DFT results

VGeSi in F222, No. 22 by PBEsol (remark: doubtful: it includes the strain energy of another functional's geometry) -> E$_{form}$ -0.36 eV per atom
SnSi4C3Ge2 in R3m, (11-20) surface, 5.3 Å film by r²SCAN+SOC -> workfunction 4.62 eV
zirconium tin selenide (ZrSnSe$_{4}$) in P$\bar{3}$m1, No. 164, In dopant on a Zr site, 11.1% In by rev-vdW-DF2 -> theoretical max. energy gap near E$_{F}$ 0.259 eV, theoretical energy gap between occupied and unoccupied states 0.000 eV
Hf$_{2}$Te$_{3}$S$_{3}$, Se dopant on a Te site (site 3 of 3) in a sheet, under +1% of biaxial strain in its plane, 1 in 12 by PBEsol -> workfunction 4.77 eV
MoWSe$_{3}$Te, two-dimensional crystal by r2SCAN -> unit cell dimension a 3.381 Å, b lattice parameter 5.839 Å, mean distance to the closest neighbouring atom 2.562 Å, geometric thickness (center to center of the outermost atoms) 3.526 Å, mean W–neighbor distance (6 nearest neighbors) 2.595 Å, mean Mo–neighbor distance (6 nearest neighbors) 2.572 Å
silver tantalum sulfide (AgTaS$_{3}$) in Cmcm, No. 63 by PBE (remark: doubtful) -> electronic density of states near the Fermi level (within about 0.2 eV) 0.031 states/eV per atom
HfZrC2 in R-3m, neutral Zr-on-Hf antisite, 28-atom cell by r2SCAN -> average outward displacement of the defect's nearest neighbors 0.014 Å, maximum change in position of a host atom 0.014 Å
yttrium indium nitride (YInN$_{2}$) in P4/mmm, No. 123, (110) slab, 9.5 Å film by PBE (remark: doubtful: it includes the strain energy of another functional's geometry) -> surface energy γ 0.73 J m-2
Y$_{4}$O$_{4}$TeSe in Cmmm, No. 65 by PBE (remark: doubtful: the cell and its end members may not have kept one structure) -> energy of mixing ΔE$_{mix}$ (reference states: Y$_{2}$O$_{2}$Te and Y$_{2}$O$_{2}$Se, both in space group I4/mmm) 5.334 meV/atom
Cs$_{2}$SiF$_{6}$ in Fm$\bar{3}$m, No. 225, Ge dopant on a Si site, 1 in 4 by r2SCAN -> substitution energy E$_{sub}$ 3.73 eV
tetrataenite (FeNi), (110) slab, 7.0 Å film by PBEsol -> workfunction 4.74 eV
InGaAl2As2Sb2 in Fmm2 by PBEsol -> energy of mixing ΔE$_{mix}$ (reference states: GaAlAsSb and InAlAsSb, both in space group Pmm2) -1.289 meV/atom
ZrSiO4 in I41/amd, (110) surface, 9.4 Å film by r2SCAN -> mean distance to the closest neighbouring atom 1.715 Å, separation of the film's two opposite outermost atomic planes 8.889 Å, smallest interatomic separation 1.619 Å
lithium beryllium lead germanide (LiBe$_{2}$PbGe) in P4/nmm, No. 129 by PBE -> unit cell dimension a 3.926 Å, cell parameter along the c axis 11.07 Å
potassium sodium cobalt fluoride (K$_{2}$NaCoF$_{6}$) in F$\bar{4}$3m, No. 216 by SevenNet-0 (machine-learned potential) (remark: doubtful: the cell and its end members may not have kept one structure) -> energy of mixing ΔE$_{mix}$ (reference states: K$_{3}$CoF$_{6}$ and Na$_{3}$CoF$_{6}$, both in space group Fm$\bar{3}$m) 56.19 meV/atom
tin copper oxide (SnCuO$_{2}$) in P4mm, No. 99, two-dimensional crystal, 1 layer by PBE+D3(BJ) (remark: doubtful) -> electronic density of states near the Fermi level (within about 0.2 eV) 0.243 states/eV per atom
tin hafnium oxide (SnHfO$_{4}$) in I4$_{1}$md, No. 109, (110) slab, 4.8 Å film by PBE -> VBM depth below vacuum 7.78 eV
BiInSb$_{2}$Te$_{6}$ in Cm, No. 8, two-dimensional crystal, 1 layer by PBE+D3(BJ) -> E$_{form}$ -0.09 eV per atom
copper chromium sulfide (CuCrS$_{2}$) in R3m, No. 160, (11$\bar{2}$0) slab, 7.0 Å film by LDA+U (remark: doubtful: it includes the strain energy of another functional's geometry) -> surface energy γ 0.92 J m-2
(100) MoPt2-type VNi$_{2}$ surface, 5.0 Å film by PBEsol -> electronic density of states near the Fermi level (within about 0.2 eV) 1.598 states/eV per atom
(11$\bar{2}$0) InGaPSb surface in R3m, No. 160, 4.2 Å film by PBEsol -> mean distance to the closest neighbouring atom 2.445 Å, separation of the film's two opposite outermost atomic planes 3.204 Å, smallest interatomic separation 2.294 Å
tungsten molybdenum sulfide (WMo$_{2}$S$_{6}$) in Cm, No. 8, two-dimensional crystal, 1 layer by HSE06@PBE -> theoretical min. direct gap 2.241 eV
titanium iridium silicide (Ti$_{3}$IrSi$_{4}$) in Pm, No. 6, neutral vacant Si site (site 2 of 4), 32-atom cell by PBE -> electronic density of states near the Fermi level (within about 0.4 eV) 0.594 states/eV per atom
CdHg3Se4 in P-43m by HSE06 -> theoretical band-gap energy 0.18 eV